[LAK on r2SCAN geometries] In-Ga-Zn oxide (amorphous, 1:2:1 metal atomic ratio), O atom (bonded to 2 In and 2 Ga; to 1 In and 2 Ga without the defect; 2.58 Å from the defect) at interstitial H (charge -1; as H on metal; nearest metals Ga at 1.6 Å, Ga at 2.4 Å, Ga at 2.7 Å, Ga at 2.8 Å and Zn at 3.4 Å) (remark: such values missed their lab check; a learned potential made the glass; usually not the lowest form at this charge): ¹⁷O quadrupole coupling constant (C_Q) = -3.55 MHz
[r2SCAN with semicore states] amorphous InGaZnO4 of low density (4.75 g/cm³), O atom (bonded to 1 In, 2 Ga and 1 Zn at 1.84 to 2.35 Å), defect-free, quenched sample 6 (remark: such values missed their lab check; a learned potential made the glass): ¹⁷O quadrupole coupling constant (C_Q) = -3.55 MHz
[LAK on r2SCAN geometries] In-Ga-Zn oxide (amorphous, 1:1:2 metal atomic ratio), O atom (bonded to 1 In, 1 Ga and 2 Zn; 3.55 Å from the defect) at interstitial H (charge -1; as a hydroxyl; nearest metals Zn at 2.3 Å, Zn at 2.5 Å, Zn at 2.6 Å, In at 2.9 Å and Zn at 2.9 Å) (remark: such values missed their lab check; a learned potential made the glass; it may ionize in a larger cell; metals trap two of the electrons, and in HSE06 such forms are almost never as stable as charge +1; includes a lasting rearrangement of the glass; the sign means little, as η is near 1): ¹⁷O quadrupole coupling constant (C_Q) = -2.12 MHz
[LAK on r2SCAN geometries] In-Ga-Zn oxide (amorphous, 1:3:2 metal atomic ratio), O atom (bonded to 1 Ga and 2 Zn; 1.86 Å from the defect) at an O vacancy holding two H (charge +2; as one H on metal and a hydroxyl; the missing O was bonded to 2 Ga and 1 Zn; nearest metals Ga at 1.7 Å, Zn at 1.9 Å, Ga at 2.5 Å, Ga at 3.1 Å and In at 3.5 Å) (remark: such values missed their lab check; a learned potential made the glass): ¹⁷O quadrupole coupling constant (C_Q) = 3.31 MHz
[LAK on r2SCAN geometries] amorphous Ga2O3, O atom (bonded to 3 Ga at 1.82 to 1.91 Å), defect-free, quenched sample 3 (remark: such values missed their lab check; a learned potential made the glass): ¹⁷O quadrupole coupling constant (C_Q) = 3.45 MHz
[r2SCAN meta-GGA] amorphous indium-gallium oxide (3:1 In:Ga), O atom (bonded to 4 In; 3.22 Å from the defect) at interstitial H (charge +1; as a hydroxyl; nearest metals In at 2.7 Å, In at 2.8 Å, In at 2.8 Å, Ga at 3.0 Å and In at 3.2 Å) (remark: such values missed their lab check; a learned potential made the glass; includes a lasting rearrangement of the glass): ¹⁷O quadrupole coupling constant (C_Q) = 2.07 MHz, asymmetry ηQ of the quadrupole coupling tensor = 0.53
[r2SCAN meta-GGA] In-Ga-Zn oxide (amorphous, 2:1:2 metal atomic ratio), O atom (bonded to 1 In and 3 Zn at 1.91 to 2.22 Å), defect-free, quenched sample 1 (remark: such values missed their lab check; a learned potential made the glass): ¹⁷O quadrupole coupling constant (C_Q) = 1.76 MHz, asymmetry ηQ of the quadrupole coupling tensor = 0.69
[r2SCAN meta-GGA] amorphous In2O3, O atom (bonded to 3 In at 2.04 to 2.18 Å), defect-free, quenched sample 1 (remark: such values missed their lab check; a learned potential made the glass): ¹⁷O quadrupole coupling constant (C_Q) = 3.43 MHz, asymmetry ηQ of the quadrupole coupling tensor = 0.52
[r2SCAN meta-GGA] amorphous gallium-zinc oxide (5:1 Ga:Zn), O atom (bonded to 3 Ga; 2.58 Å from the defect) at an O vacancy (charge 0; the missing O was bonded to 2 Ga and 1 Zn; nearest metals Ga at 1.6 Å, Ga at 1.8 Å, Zn at 2.5 Å, Ga at 3.0 Å and Ga at 3.3 Å) (remark: such values missed their lab check; a learned potential made the glass): ¹⁷O quadrupole coupling constant (C_Q) = 4.50 MHz, asymmetry ηQ of the quadrupole coupling tensor = 0.67
[r2SCAN meta-GGA] In-Ga-Zn oxide (amorphous, 2:3:1 metal atomic ratio), O atom (bonded to 2 In and 2 Ga; 3.99 Å from the defect) at an O vacancy (charge 0; the missing O was bonded to 2 In and 1 Ga; nearest metals In at 2.2 Å, In at 2.3 Å, Ga at 2.9 Å, In at 3.0 Å and Zn at 3.4 Å) (remark: such values missed their lab check; a learned potential made the glass; it may ionize in a larger cell): ¹⁷O quadrupole coupling constant (C_Q) = 2.53 MHz, asymmetry ηQ of the quadrupole coupling tensor = 0.75
[r2SCAN meta-GGA] In-Ga-Zn oxide (amorphous, 4:2:3 metal atomic ratio), O atom (bonded to 3 In and 1 Zn; 3.39 Å from the defect) at an O vacancy holding two H (charge +2; as one H on metal and a hydroxyl; the missing O was bonded to 3 In; nearest metals In at 2.0 Å, In at 2.2 Å, In at 2.2 Å, Ga at 3.0 Å and Zn at 3.1 Å) (remark: such values missed their lab check; a learned potential made the glass): ¹⁷O quadrupole coupling constant (C_Q) = -2.81 MHz, asymmetry ηQ of the quadrupole coupling tensor = 0.39
[r2SCAN meta-GGA] amorphous gallium-zinc oxide (1:5 Ga:Zn), O atom (bonded to 1 Ga and 2 Zn; 3.19 Å from the defect) at an O vacancy (charge +2; the missing O was bonded to 1 Ga and 3 Zn; nearest metals Zn at 2.1 Å, Zn at 2.2 Å, Zn at 2.3 Å, Ga at 2.4 Å and Zn at 3.5 Å) (remark: such values missed their lab check; a learned potential made the glass; includes a lasting rearrangement of the glass): ¹⁷O quadrupole coupling constant (C_Q) = 4.82 MHz, asymmetry ηQ of the quadrupole coupling tensor = 0.83
[LAK on r2SCAN geometries] amorphous In-Ga-Zn oxide (In:Ga:Zn = 5:1:3), O atom (bonded to 2 In, 1 Ga and 1 Zn; 3.17 Å from the defect) at interstitial H (charge +1; as a hydroxyl; nearest metals In at 2.5 Å, In at 2.7 Å, Zn at 2.8 Å, In at 2.9 Å and In at 3.0 Å) (remark: such values missed their lab check; a learned potential made the glass): ¹⁷O quadrupole coupling constant (C_Q) = 2.93 MHz
[r2SCAN meta-GGA] In-Ga-Zn oxide (amorphous, 2:2:1 metal atomic ratio), O atom (bonded to 1 In and 2 Ga; 2.40 Å from the defect) at interstitial H (charge +1; as a hydroxyl; nearest metals Ga at 2.4 Å, In at 2.5 Å, Ga at 2.5 Å, Zn at 2.6 Å and Ga at 2.9 Å) (remark: such values missed their lab check; a learned potential made the glass): ¹⁷O quadrupole coupling constant (C_Q) = 4.60 MHz, asymmetry ηQ of the quadrupole coupling tensor = 0.70
[r2SCAN meta-GGA] amorphous gallium-zinc oxide (1:2 Ga:Zn), O atom (bonded to 2 Ga and 2 Zn; 3.37 Å from the defect) at interstitial H (charge -1; as a hydroxyl; nearest metals Ga at 2.4 Å, Zn at 2.5 Å, Zn at 2.5 Å, Zn at 2.6 Å and Zn at 3.0 Å) (remark: such values missed their lab check; a learned potential made the glass; it may ionize in a larger cell; metals trap two of the electrons, and in HSE06 such forms are almost never as stable as charge +1): ¹⁷O quadrupole coupling constant (C_Q) = -2.93 MHz, asymmetry ηQ of the quadrupole coupling tensor = 0.68
[r2SCAN with semicore states] amorphous indium-zinc oxide (1:1 In:Zn), O atom (bonded to 1 In and 3 Zn at 1.93 to 2.24 Å), defect-free, quenched sample 2 (remark: such values missed their lab check; a learned potential made the glass): ¹⁷O quadrupole coupling constant (C_Q) = 1.54 MHz
[r2SCAN meta-GGA] In-Ga-Zn oxide (amorphous, 1:3:6 metal atomic ratio), O atom (bonded to 1 Ga and 3 Zn; 2.99 Å from the defect) at an O vacancy (charge 0; the missing O was bonded to 1 Ga and 3 Zn; nearest metals Ga at 1.6 Å, Zn at 1.6 Å, Zn at 1.9 Å, Zn at 2.5 Å and Zn at 3.3 Å) (remark: such values missed their lab check; a learned potential made the glass): ¹⁷O quadrupole coupling constant (C_Q) = 3.73 MHz, asymmetry ηQ of the quadrupole coupling tensor = 0.39
[r2SCAN meta-GGA] In-Ga-Zn oxide (amorphous, 2:1:1 metal atomic ratio), O atom (bonded to 3 In and 1 Ga; to 2 In and 1 Ga without the defect; 2.83 Å from the defect) at interstitial H (charge -1; as H on metal; nearest metals Ga at 1.6 Å, In at 2.1 Å, Ga at 2.9 Å, Ga at 3.3 Å and Ga at 3.7 Å) (remark: such values missed their lab check; a learned potential made the glass; usually not the lowest form at this charge; includes a lasting rearrangement of the glass): ¹⁷O quadrupole coupling constant (C_Q) = 3.24 MHz, asymmetry ηQ of the quadrupole coupling tensor = 0.72
[r2SCAN with semicore states] In-Ga-Zn oxide (amorphous, 10:1:1 metal atomic ratio), O atom (bonded to 4 In at 2.17 to 2.33 Å), defect-free, quenched sample 1 (remark: such values missed their lab check; a learned potential made the glass): ¹⁷O quadrupole coupling constant (C_Q) = -2.79 MHz